Ca₃NF₃ (Pm-3m), (310) surface by r²SCAN+rVV10 -> surface energy σ 1.0 J/m^2
Na5Mg10In4GaTe20 (P21), (10-1) surface by r²SCAN+rVV10 -> surface energy σ 0.4 J/m^2
RbTaWO₆ (rubidium tantalum tungsten oxide) (Pnma), (011) surface by r²SCAN -> surface energy σ 0.4 J/m^2
Ga₁₀Si₂O₁₉ (Cmc2₁) by r²SCAN -> magnetization M 0.0 μ_B/atom
Mo2Te3Se (Cmce) by r²SCAN+rVV10 -> mass density 7.38 g/cm³, E_compound − E_competing phases 10 meV per atom, cohesive energy per atom 4.11 eV atom⁻¹
Na-Ba-Pd compound NaBaPd (Pnma), (210) surface by r²SCAN -> surface energy σ 0.4 J/m^2
InSnAsO₆ (P-31c) by r²SCAN+rVV10 -> shear elastic modulus 90 GPa, E-modulus 231 GPa
Na₂Zn₇Sn₂As₈ (sodium zinc tin arsenide) (P-4m2) by r²SCAN+rVV10 -> average volume per atom 22 A^3/atom